ZrNCl on Sb2Te3 was studied in HSE06 with r2SCAN's spin-orbit shift, where its theoretical Eg(Sb2Te3) equals 0.718 eV and its theoretical Eg(ZrNCl) equals 2.88 eV.